Calculated properties

amorphous In-Ga-Zn oxide (In:Ga:Zn = 5:1:6), O atom (of a hydroxyl; neighbours In at 2.18 Å (which has 5 O), In at 2.26 Å (6 O), In at 2.26 Å (6 O); H at 1.032 Å; 1.03 Å from the defect) at interstitial H (charge +1; as a hydroxyl; nearest metals In at 2.4 Å, Zn at 2.5 Å, In at 2.6 Å, In at 2.7 Å and In at 3.0 Å), 1 eV broadening, energy scale calibrated to ZnO's measured peak | LAK with a full core hole on r²SCAN geometries (remark: not checked against measurements; a learned potential made the glass) | oxygen K-edge photoabsorption cross section at peak 1 of 3: 0.54 Mb | O K-edge XANES peak height (absolute cross section, 2nd of 3 peaks): 0.64 Mb | O K-edge XANES intensity at the top of peak 3 of 3 (as a cross section): 1.22 Mb